Compound; Case; Functional; Remark; Nuclear quadrupole coupling constant C_Q of ¹⁷O [MHz]
a-InGaZnO4 (cooling rate 270 K/ps); "O atom (bonded to 2 Ga and 1 Zn; 3.95 Å from the defect) at an O vacancy holding two H (charge +2; as one H on metal and a hydroxyl; the missing O was bonded to 1 In, 1 Ga and 2 Zn; nearest metals Ga at 1.8 Å, In at 2.1 Å, Zn at 2.4 Å, Zn at 2.5 Å and In at 3.5 Å)"; HSE06 on r²SCAN geometries; "such values missed their lab check; a learned potential made the glass"; -3.94